Calculations on a sheet of BiSb₃S₆ with GLLB-SC yield an effective mass of electrons of 0.19 m₀.

Calculations on BiSb₃SeTe₅ (space group No. 8) with SevenNet-0+D3(BJ) (machine-learned potential) yield a lowest optical-branch frequency at the BZ center (negative for an imaginary mode) of 30.89 cm-1.

With PBE+D3(BJ), we obtain for W₂Mo₂SeTe₇ (space group No. 6) (under biaxial strain of -1% in the (001) plane) a calculated energy gap of 0.00 eV.

Calculations on Ti8Mo4CN3 (space group P-3m1) (at 12 GPa) with revPBE yield a calculated energy gap of 0.00 eV.

Calculations on GaAlNAs (space group No. 156) (+1.5% strain applied along the [1-100] axis) with PBEsol yield a DOS within ~0.2 eV of E_F of 0.142 states/eV per atom and a stress along the uniaxial loading direction (positive for tension) of 1.347 GPa.

With PBEsol, we obtain for ordered Hf₀.₅Zr₀.₅O₂ (space group No. 7) (remark: doubtful) a hole eff. mass (directional harmonic avg.) of 2.574 m₀.

With r²SCAN, we obtain for ordered W₀.₅Mo₀.₅O₂ (space group No. 8) (remark: doubtful: it includes the strain energy of another functional's geometry) a formation enthalpy of -2.06 eV per atom.

With r²SCAN, we obtain for InGaSeTe (space group No. 69) (under biaxial strain of +0.75% in the (001) plane) a V/N of 29.0 Å3/atom.

Calculations on Fe₂PtPdNi₄ (space group No. 38) with PET-OMat-S (machine-learned potential) yield a formation enthalpy of -0.11 eV per atom.

With LDA, we obtain for MgCdSn2O4 (space group Pm) a hole eff. mass (directional harmonic avg.) of 1.173 m₀.

With r²SCAN, we obtain for ordered GaP₀.₅As₀.₅ (space group No. 156) an effective mass of electrons of 0.14 m₀.

With PBEsol, we obtain for TiTa (space group No. 25) a calculated density of 11.08 g/cm^3, a mean distance to the closest neighbouring atom of 2.693 angstrom, an a of 2.736 angstrom, a cell length b of 4.645 angstrom, a unit cell dimension c of 8.095 angstrom and a mean radius of the first coordination shell around the tantalum site of 2.953 angstrom.

With EAM (force field), we obtain for Co₃Pd (space group No. 187) (remark: without LO-TO splitting) a top zone-centre optical mode of 301 cm-1.

Calculations on Rb₂SeCl₃I₃ (space group No. 160) (at a pressure of 2 GPa) with HSE06@PBE yield a calculated energy gap of 1.80 eV.

With LAK, we obtain for lithium iron arsenide (space group No. 129) a DOS within ~0.2 eV of E_F of 0.491 states/eV per atom, a spin polarization around the Fermi energy of -5.92 % and a largest local magnetic moment (spin contribution) of 2.417 μ_B.

With vdW-DF-C09, we obtain for ordered Mg₀.₂₅Zn₀.₇₅O (space group No. 156) (-2.25% biaxial (10-10) strain at constant perpendicular cell length) a hole eff. mass (directional harmonic avg.) of 0.849 m₀.

With r²SCAN, we obtain for TaVO₅ (space group No. 6) (at a pressure of 9 GPa) (remark: doubtful) an effective mass of electrons of 1.54 m₀.

Calculations on VCr₂GaO₆ (space group No. 5) with PBE+U yield a V/N of 10.3 Å3/atom.

With r²SCAN, we obtain for ordered W₀.₅Mo₀.₅N (space group No. 9) (under biaxial strain of -2% in the (001) plane) (remark: doubtful) a strain energy E_s of 15.38 meV/atom.

With GFN1-xTB (tight binding), we obtain for TaNbW₂Se₈ (space group No. 187) a V/N of 18.4 Å3/atom.

Calculations on Fe₉PtSn₂ (space group No. 65) (under uniaxial strain of +3.6% in the [100] direction, other dimensions fixed) with PBEsol yield a DOS within ~0.4 eV of E_F of 0.887 states/eV per atom, a spin polarization around the Fermi energy of -42.27 %, a largest local magnetic moment (spin contribution) of 2.443 μ_B and a stress along the uniaxial loading direction (positive for tension) of 8.609 GPa.

Calculations on trizinc diantimonide (space group No. 224) with r²SCAN yield a calculated density of 5.896 g/cm^3, a mean distance to the closest neighbouring atom of 2.719 angstrom, an a of 6.280 angstrom and an average distance from the Sb site to its 6 nearest neighbors of 2.719 angstrom. As measured, Zn3Sb2 (orthorhombic) has a density of 6.33 g/cm³.

With PBE, we obtain for LaNi₂Sn₂ (space group No. 139) a formation enthalpy of -0.44 eV per atom.

Calculations on Ni₅Cu₃Al₄ (space group No. 156) with PBEsol yield a V/N of 11.6 Å3/atom.

With PBE, we obtain for Sn₂GeSi₃N₈ (space group No. 6) (-2.4% strain applied along the [001] axis) an a of 8.140 angstrom, a cell length b of 3.120 angstrom, a unit cell dimension c of 7.979 angstrom, a calculated density of 4.688 g/cm^3, a mean distance to the closest neighbouring atom of 1.801 angstrom and a minimum first-shell coordination distance d_min of Sn of 1.997 angstrom.

With PBEsol, we obtain for vanadium nitride (space group No. 194) (under biaxial strain of -2% in the (0001) plane) a lowest optical-branch frequency at the BZ center (negative for an imaginary mode) of 305.1 cm-1.

Calculations on ordered In₀.₅Al₀.₅N (space group No. 156) (under biaxial strain of -2% in the (10-10) plane) with PBEsol yield a V/N of 12.6 Å3/atom.

With MACE-MPA-0 (machine-learned potential), we obtain for TiNbO₄ (space group No. 119) (+1.5% strain applied along the [100] axis) a V/N of 12.5 Å3/atom.

Calculations on HfSiO4 (space group P2) with HSE06 yield a calculated energy gap of 6.36 eV. Experimentally, HfSiO4 (amorphous) has a band gap of 6.0 eV.

With GFN1-xTB (tight binding), we obtain for GeSi₂ (space group No. 156) (under biaxial strain of -0.8% in the (11-20) plane) (remark: without LO-TO splitting) a top zone-centre optical mode of 448 cm-1.

With r²SCAN, we obtain for ZrSi₃C₄ (space group No. 156) a formation enthalpy of -0.22 eV per atom.

With PBEsol, we obtain for NbSiC₂ (space group No. 156) (P3m1 atomic arrangement with 25% mixed pairs) a V/N of 12.1 Å3/atom.